formula & space group & system & theory & remark & result \\
\hline
rhombohedral SbP & R3m, #160 & - & rVV10 & - & calculated E$_{LUMO}$ − E$_{HOMO}$ 0.000 eV \\
CaNiAl & - & slab model of the (010) surface, ~8 Å thick, indexed on the ordered crystal's axes & HSE06 & - & electron work function 2.96 eV \\
tetragonal Y$_{2}$PtAl & P4/mmm, #123 & neutral $\mathrm{Pt_{Al}}$ defect, pure-element reservoirs, 32-atom supercell & r2SCAN+SOC & doubtful: it includes the strain energy of another functional's geometry & defect formation energy -1.38 eV \\
monoclinic WMoS$_{2}$Se$_{2}$ & P2/m, #10 & 2D sheet, layer number N = 1 & PET-MAD-S 1.6+D3(BJ) (machine-learned potential) & - & energy of cleavage 0.45 J m-2 \\
tetragonal LaAuAl$_{5}$Ga & P4mm, #99 & - & LDA & - & N(E) within ~0.4 eV of E$_{F}$ 0.295 states/eV per atom \\
PdHF6 & C2/m & neutral Pd interstitial, 32-atom cell & r2SCAN-L & - & N(E) within ~0.4 eV of E$_{F}$ 0.425 states/eV per atom \\
Sc8C5 & C2/m & neutral C vacancy (site 1 of 3), 26-atom cell & r²SCAN & - & average outward breathing displacement of the defect's nearest neighbours 0.098 Å; largest displacement of a host atom 0.213 Å \\
monoclinic SrSO$_{3}$ & P2$_{1}$/m, #11 & (010) facet, 10.5 Å slab & r²SCAN & - & electron affinity (EA) 1.49 eV \\
tetragonal ScMn$_{2}$Ga$_{4}$ & I4/mmm, #139 & (101) facet, 4.0 Å slab & r²SCAN & - & mean nearest-neighbour distance 2.573 Å; slab thickness d between the centres of the outermost atoms 2.449 Å; minimum interatomic distance 2.468 Å \\
orthorhombic InSe & Pmmn, #59 & $\mathrm{Pb_{In}}$ defect (6-fold site), 1 out of 12 & r²SCAN & - & N(E) within ~0.4 eV of E$_{F}$ 0.151 states/eV per atom \\
tetragonal TiRh$_{2}$Sn & I4/mmm, #139 & - & PBEsol & - & bulk elastic modulus 207 GPa \\
IrSi & P21/c & (010) surface, 11.4 Å film & PBEsol & - & N(E) within ~0.2 eV of E$_{F}$ 0.317 states/eV per atom \\
rocksalt NaH & - & (001) facet, 7.2 Å slab & r²SCAN & - & electron affinity (EA) 0.60 eV \\
tetragonal ZrPt$_{6}$Ag & P4/mmm, #123 & $\mathrm{Zn_{Pt}}$ defect (next to 4 Ag and 8 Pt), 8.33% Zn-doped & BEEF-vdW & - & N(E) within ~0.4 eV of E$_{F}$ 0.677 states/eV per atom \\
rhombohedral GaAl$_{2}$B$_{2}$As$_{5}$ & R3m, #160 & - & PET-OMat-S+D3(BJ) (machine-learned potential) & - & G$_{VRH}$ 48.30 GPa; Young's modulus E in the Hill approximation 122.3 GPa; elastic stiffness constant C$_{11}$ 149.7 GPa; elastic stiffness constant C$_{12}$ 49.74 GPa; elastic stiffness constant C$_{13}$ 48.60 GPa; elastic stiffness constant C$_{33}$ 197.1 GPa \\
HgZn4S3Se2 & Imm2 & (100) surface, 3.9 Å film & LDA & - & calculated electronic band gap 1.99 eV \\
CrWN2 & R3m & - & r²SCAN & not the ground state & calculated electronic band gap 0.00 eV \\
tetragonal RuCuZn$_{2}$ & P4/mmm, #123 & neutral $\mathrm{V_{Cu}}$ defect, pure-element reservoirs, 32-atom supercell & PBEsol & - & defect formation energy 1.01 eV \\
TiV3In2 & Amm2 & - & PBEsol & - & formation energy from the elements 0.01 eV per atom \\
monoclinic NaSrBO$_{3}$ & P2$_{1}$/c, #14 & $\mathrm{Cd_{Na}}$ defect, 1 out of 8 & DD-r2SCANH & - & calculated widest band gap in the vicinity of the Fermi level 3.395 eV; calculated E$_{LUMO}$ − E$_{HOMO}$ 2.960 eV; total spin magnetic moment of the cell 1 μB; maximum spin magnetic moment on a single atom 0.205 μB \\
tetragonal CoPt$_{5}$ & P4/mmm, #123 & - & EAM (force field) & - & elastic stiffness constant C$_{44}$ 86.26 GPa; isotropic Poisson ratio (VRH) 0.383; aggregate compressional wave velocity V$_{P}$ 4.240 km s⁻¹; transverse wave speed c$_{T}$ in a polycrystalline solid 1.844 km s⁻¹; Debye temperature (elastic) 255.3 K \\
triclinic HgI$_{2}$Cl & P1, #1 & $\mathrm{Te_{I}}$ defect (site 3 of 4), 1 out of 16 & r2SCAN+D3(BJ) & - & unit cell dimension a 6.861 Å; unit cell dimension b 7.084 Å; length of lattice vector c 7.581 Å; average distance from the dopant site to its nearest neighbor 2.624 Å; ΔV/V (per-atom volumes) -1.050 % \\
Sc2Co2Si & C2/c & (100) surface, 12.7 Å film & r2SCAN+rVV10 & doubtful: it includes the strain energy of another functional's geometry & surface energy per unit area 2.14 J m-2 \\
KNaHg2Br6 & R-3 & neutral Na vacancy, 40-atom cell & LDA & - & calculated widest band gap in the vicinity of the Fermi level 1.985 eV; calculated E$_{LUMO}$ − E$_{HOMO}$ 0.000 eV \\